First-principles data

| compound | functional | remark | migration barrier of the pair of substitutional Pd and a vacancy on Au sites (along [1-10]) [eV] | migration barrier of the pair of substitutional Pd and a vacancy on Au sites (along [11-4]) [eV] |
|---|---|---|---|---|
| diffusion of palladium atoms along the Σ9 coincidence-site-lattice symmetric tilt boundary (221)[1-10] in fcc gold | DFT (r2SCAN) | this method missed its lab check | 0.72 | 0.72 |